Calculated properties

Ta2Ni8Cu2Zn5Al3 (P-6m2) | r²SCAN | magnetic moment per atom 0.00 μB per atom